Compound, System, Method, Remark, Result
"InP:Be (F-43m, [Be] = 1.2×10²¹ cm⁻³, 6.25% of the In sublattice)", "neutral dopants in a periodic supercell, lattice constants fixed at the undoped r2SCAN+rVV10 values, without SOC", TASK on r²SCAN geometries, not checked against measurements, Fermi level below the valence band edge 0.274 eV; Fermi level below the conduction band edge 2.093 eV
2H-stacked WS2 (P63/mmc) in which arsenic substitutes for 1% of the sulfur atoms (impurity density 3.7×10²⁰ cm⁻³), "periodically doped bulk layered solid, neutral dopants, cell held at the pristine r2SCAN+rVV10 size and shape, no spin-orbit interaction", r²SCAN on r²SCAN+rVV10 geometries, not checked against measurements, Fermi level below the valence band edge (undoped host with as many holes in rigid bands) 0.268 eV; density of states at the Fermi level (undoped host with as many holes in rigid bands) 2.1e+21 per eV per cm³
"zinc-blende SiC (3C, F-43m) with 3.12% Ga substitution on the Si sublattice (1.5×10²¹ dopants/cm³)", "without spin-orbit coupling, periodic arrangement of neutral dopant atoms, undoped bulk r2SCAN cell dimensions", r2SCAN meta-GGA, not checked against measurements, Fermi level below the valence band edge (undoped host with as many holes in rigid bands) 0.159 eV; density of states at the Fermi level (undoped host with as many holes in rigid bands) 1.3e+22 per eV per cm³
Si (Fd-3m) with In on 1.56% of the Si sites (7.7×10²⁰ cm⁻³), "periodic array of neutral dopants, at the undoped r2SCAN lattice, no spin-orbit coupling", TASK on r²SCAN geometries, not checked against measurements, Fermi level below the valence band edge (undoped host with as many holes in jellium) 0.290 eV